DFT results

Formula  Symmetry  Case  Theory  Result
B2 IrTi  -  (110) facet, IrTi-terminated, with IrTi beneath  r²SCAN  site-projected magnetic moment of the outermost Ir atoms 0.01 μ_B
CrMnO<sub>4</sub>  No. 63  (112) facet, O-terminated, with O, O and CrO beneath  r2SCAN+U  site-projected magnetic moment of the outermost Cr atoms 0.20 μ_B; site-projected magnetic moment of the outermost Mn atoms 4.00 μ_B
Ba<sub>3</sub>Cu<sub>2</sub>O<sub>10</sub>PtY<sub>2</sub>  No. 12  (100) facet, YO<sub>2</sub>-terminated, with O beneath  r²SCAN  site-projected magnetic moment of the outermost Cu atoms 0.59 μ_B
Gd<sub>2</sub>O<sub>15</sub>W<sub>4</sub>  No. 14  (011) facet, O-terminated, with 2 O beneath  r²SCAN  site-projected magnetic moment of the outermost Gd atoms 6.82 μ_B
Al<sub>8</sub>Fe<sub>4</sub>Y  No. 139  (110) facet, terminated by half a layer of Fe, with 2 Al beneath  r²SCAN  site-projected magnetic moment of the outermost Fe atoms 2.76 μ_B
CuCrO2  R-3m  (01-12) surface, ending in O over CuCr  r2SCAN+U  site-projected magnetic moment of the outermost Cr atoms 2.39 μ_B
Cu<sub>3</sub>FeS<sub>4</sub>  No. 121  (001) facet, terminated by half a layer of Cu, with 2 S beneath  r²SCAN  site-projected magnetic moment of the outermost Fe atoms 3.10 μ_B
L21 GaMnRu<sub>2</sub>  -  (110) facet, GaMnRu2-terminated, with GaMnRu2 beneath  r²SCAN  site-projected magnetic moment of the outermost Mn atoms 3.63 μ_B
Heusler Ni2MnSb  Fm-3m  (111) surface, ending in half a plane of Sb over Ni  r²SCAN  site-projected magnetic moment of the outermost Mn atoms 3.88 μ_B
Fe<sub>2</sub>Mn<sub>3</sub>Si<sub>3</sub>  No. 193  (10-10) facet, Si-terminated, with Fe beneath  r²SCAN  site-projected magnetic moment of the outermost Fe atoms 2.24 μ_B; site-projected magnetic moment of the outermost Mn atoms 3.58 μ_B
Ba<sub>3</sub>Mn<sub>2</sub>O<sub>8</sub>  No. 166  (0001) facet, Ba-terminated, with 3 O beneath  r2SCAN+U  site-projected magnetic moment of the outermost Mn atoms 1.54 μ_B
NiS<sub>6</sub>Ti<sub>3</sub>  No. 148  (11-26) facet, terminated by 3 S, with NiTi<sub>3</sub> beneath  r²SCAN  site-projected magnetic moment of the outermost Ni atoms 0.01 μ_B; site-projected magnetic moment of the outermost Ti atoms 0.04 μ_B
O<sub>4</sub>TaV  No. 109  (100) facet, O-terminated, with TaVO<sub>2</sub> beneath  r2SCAN+U  site-projected magnetic moment of the outermost V atoms 1.47 μ_B
CaO<sub>3</sub>V  No. 2  (001) facet, Ca-terminated, with 3 O beneath  r2SCAN+U  site-projected magnetic moment of the outermost V atoms 0.76 μ_B
Sr₂CuO₂(CO₃)  I4/m  (001) facet, terminated by half a plane of O over half a plane of O₄C₄, half a plane of O and Sr  r²SCAN  site-projected magnetic moment of the outermost Cu atoms 0.49 μ_B
LTO CuLa<sub>2</sub>O<sub>4</sub>  -  (110) facet, terminated by half a layer of Cu, with La beneath  r²SCAN  site-projected magnetic moment of the outermost Cu atoms 0.12 μ_B